crystal; symmetry; method; result
cubic cesium potassium thallium fluoride Cs2KTlF6; Fm-3m, no. 225; r2SCAN; "bulk-to-shear modulus ratio 2.22; compressional wave velocity 3.37 km s⁻¹; transverse speed of sound 1.79 km s⁻¹; vm 2.00 km s⁻¹; Debye temperature θD 217 K; lower limit of lattice thermal conductivity 0.51 W m⁻¹ K⁻¹"
tetragonal Ca-Y-Pd compound CaY2Pd; P4/mmm, no. 123; r2SCAN; "free-carrier plasma energy without interband screening 3.94 eV; minimum unscreened plasma energy over polarizations 3.68 eV; lowest-energy plasmon 6.05 eV; localised surface plasmon Q factor (−ε1/ε2) for 633 nm light 0.57; solar absorptance at zero transmittance 40 %; fraction of daylight transmitted by a 10-nm-thick film 42 %"
rhombohedral sodium thallium tin oxide Na3Tl3SnO8; R-3m, no. 166; r2SCAN; E(VB) − E(VB−1) 0.00 eV
monoclinic SnAs2O4; P21/c, no. 14; r2SCAN; E(VB) − E(VB−1) 0.24 eV